First-principles data

With DFT-r2SCAN, we obtain for Ga7P2As2Sb3 (I-4m2) a density of 5.162 g/cm³, a mean distance to the nearest neighbour of 2.486 Å, a lattice constant a of 4.108 Å, a lattice constant c of 40.60 Å and a mean distance from the Ga site to its 4 nearest neighbours of 2.517 Å.
With DFT-r2SCAN, we obtain for BaSrZn2SiSn (P3m1) a lattice constant a of 4.480 Å, a lattice constant c of 9.568 Å, a density of 5.018 g/cm³ and a mean distance to the nearest neighbour of 2.871 Å.